Calculated properties

Task: estimate the optB86b-vdW result for beta-Ti3Au (space group Pm-3n).
Answer: electronic DOS in a window of about ±0.4 eV centered on the Fermi energy 1.145 states/eV per atom

Task: estimate the TPSS result for the point defect Al_Sn (12-fold site) in Ca₃Rh₄Sn₁₃ intermetallic (space group Pm-3n, no. 223) (on 1 of 26 sublattice sites).
Answer: electronic DOS in a window of about ±0.4 eV centered on the Fermi energy 0.397 states/eV per atom

Task: estimate the r²SCAN result for the point defect Sb_As (site 1 of 2) in barium strontium palladium arsenide (BaSrPd₄As₄) (space group C2/m, no. 12) (on 1 of 12 sublattice sites).
Answer: electronic DOS in a window of about ±0.4 eV centered on the Fermi energy 0.432 states/eV per atom

Q: What does GGA-PBEsol give for the point defect Hᵢ⁰ in ordered Si₂.₅Ge₁.₅C (space group R3m, no. 160) (periodic cell with 30 atoms)?
A: The electronic DOS in a window of about ±0.4 eV centered on the Fermi energy is 0.148 states/eV per atom.